* SnPbSTe [P2_1/m, #11]: HSE12 calculated E_g (direct) 1.006 eV
* Zn2AlNO2 [Cmc21], (100) surface, 4.7 Å film: DFT (PBEsol) ionization energy 5.56 eV
* GaCrMg14 [P-6m2, #187], Cr(Mg) (q = 0) center (next to 1 Cr, 1 Ga and 10 Mg), 32-atom cell, from the pure elements: DFT (PBEsol) formation energy 1.50 eV
* YMoN3 [Ama2], neutral Mo vacancy, 30-atom cell: PBE0-1/3 (remark: doubtful) calculated widest DOS gap near the Fermi level E_F 2.539 eV
* InLaOSe2 [Aem2, #39], Y(La) center, 1 in 8: PET-OMat-S+D3(BJ) (machine-learned potential) substitution energy E_sub 0.25 eV
* Al3In2P4Sb [R3m, #160]: DFT (PBEsol) C13 38.53 GPa, C33 135.3 GPa, C44 31.00 GPa, ν_VRH 0.281, empirical Vickers hardness estimate 5.380 GPa, isotropic aggregate V_P 5.522 km s⁻¹
* Sn3Ge2Si3 [P3m1, #156], V(Si) (q = 0) center (site 3 of 3), 32-atom cell: HSE06 hybrid DFT calculated HOMO-LUMO gap 0.000 eV
* Sn2RhLa6 [P31m, #157], H(i) (q = 0) center, 27-atom cell, from the pure elements: DFT (PBEsol) formation energy -0.80 eV
* K2NiF4 [I4/mmm], (001) surface, 6.5 Å film: DFT (PBEsol) (remark: not the ground state) specific surface energy 0.19 J/m²
* yttrium scandate [Pmn2_1, #31]: r2SCAN meta-GGA (remark: doubtful) ν_VRH 0.326, isotropic aggregate V_P 6.830 km s⁻¹
* TaHf2VC4(11-20) surface [R-3m, #166], 4.7 Å film: HSE06 hybrid DFT DOS near E_F (about ±0.2 eV) 0.327 states/eV per atom
* Al5CuMn4(110) surface [P4/mmm, #123], 3.9 Å film: DFT (PBEsol) DOS near E_F (about ±0.2 eV) 0.790 states/eV per atom, near-E_F spin polarization -3.63 %, maximum local spin moment 2.695 Bohr magnetons